First-principles data

HSE run on cubic Ga4AsN3 in P-43m (remark: doubtful: it includes the strain energy of another functional's geometry) finished: energy of mixing from GaAs and GaN in the F-43m structure = 318.8 meV/atom